- Cs2TcClF5 in I4mm, tetragonal: r²SCAN shifted to the HSE06 gap refractive index in the long-wavelength limit 1.58, electronic contribution to the dielectric constant 2.49, real part of the complex refractive index at 589 nm 1.59, long-wavelength birefringence 0.058, optical anisotropy Δn (589 nm) 0.065, Abbe number 51
- K2Fe(SO4)2·6H2O in P21/c, monoclinic: r²SCAN+U shifted to the HSE06 gap refractive index in the long-wavelength limit 1.52, electronic contribution to the dielectric constant 2.30, real part of the complex refractive index at 589 nm 1.53, long-wavelength birefringence 0.014, optical anisotropy Δn (589 nm) 0.014, Abbe number 74; vs experiment: refractive index = 1.476 (at 589 nm), size of the birefringence = 0.021 (monoclinic Tutton's salt, single crystal, at 589 nm)
- CdSb2 in I4122, tetragonal: r²SCAN+rVV10 shifted to the HSE06 gap refractive index in the long-wavelength limit 4.25, electronic contribution to the dielectric constant 18.1, real part of the complex refractive index at 589 nm 5.78, long-wavelength birefringence 0.008, optical anisotropy Δn (589 nm) 0.227, photon energy at which the direct absorption coefficient reaches 1 μm⁻¹ 0.86 eV
- LiBaPO4 in P63, hexagonal: r²SCAN shifted to the HSE06 gap refractive index in the long-wavelength limit 1.63, electronic contribution to the dielectric constant 2.67, real part of the complex refractive index at 589 nm 1.65, long-wavelength birefringence 0.010, optical anisotropy Δn (589 nm) 0.011, Abbe number 70
- K2LiIrF6 in Fm-3m, cubic: r²SCAN shifted to the HSE06 gap refractive index in the long-wavelength limit 1.55, electronic contribution to the dielectric constant 2.41, real part of the complex refractive index at 589 nm 1.56, Abbe number 76, photon energy at which the direct absorption coefficient reaches 1 μm⁻¹ 4.88 eV, computed absorption onset energy minus bandgap 0.28 eV
- BaPdF6 in R-3, rhombohedral: r²SCAN shifted to the HSE06 gap refractive index in the long-wavelength limit 1.66, electronic contribution to the dielectric constant 2.76, real part of the complex refractive index at 589 nm 1.69, long-wavelength birefringence 0.013, optical anisotropy Δn (589 nm) 0.014, Abbe number 33
- Cs3La2YSe6 in C2/m, monoclinic: r²SCAN+rVV10 shifted to the HSE06 gap refractive index in the long-wavelength limit 2.24, electronic contribution to the dielectric constant 5.03, real part of the complex refractive index at 589 nm 2.38, long-wavelength birefringence 0.079, optical anisotropy Δn (589 nm) 0.109, Abbe number 11
- CuH10C10P2O2I in C2, monoclinic: r²SCAN+rVV10 shifted to the HSE06 gap refractive index in the long-wavelength limit 1.99, electronic contribution to the dielectric constant 3.96, real part of the complex refractive index at 589 nm 2.09, long-wavelength birefringence 0.354, optical anisotropy Δn (589 nm) 0.434, Abbe number 12
- C28H24N6NiO4S4 in P-1, triclinic: r²SCAN+rVV10 shifted to the HSE06 gap refractive index in the long-wavelength limit 1.97, electronic contribution to the dielectric constant 3.87, real part of the complex refractive index at 589 nm 2.07, long-wavelength birefringence 0.600, optical anisotropy Δn (589 nm) 0.962, photon energy at which the direct absorption coefficient reaches 1 μm⁻¹ 1.81 eV
- CsTlNiF6 in Imma, orthorhombic: r²SCAN+U shifted to the HSE06 gap refractive index in the long-wavelength limit 1.57, electronic contribution to the dielectric constant 2.46, real part of the complex refractive index at 589 nm 1.59, long-wavelength birefringence 0.038, optical anisotropy Δn (589 nm) 0.039, Abbe number 28
- Cu2ZrTeSe2 in C2/m, monoclinic: r²SCAN shifted to the HSE06 gap refractive index in the long-wavelength limit 3.48, electronic contribution to the dielectric constant 12.1, real part of the complex refractive index at 589 nm 3.73, long-wavelength birefringence 0.386, optical anisotropy Δn (589 nm) 0.553, photon energy at which the direct absorption coefficient reaches 1 μm⁻¹ 0.85 eV
- SnGe2As4 in P-42m, tetragonal: r²SCAN+rVV10 shifted to the HSE06 gap refractive index in the long-wavelength limit 4.01, electronic contribution to the dielectric constant 16.1, real part of the complex refractive index at 589 nm 4.80, long-wavelength birefringence 0.083, optical anisotropy Δn (589 nm) 0.057, photon energy at which the direct absorption coefficient reaches 1 μm⁻¹ 1.09 eV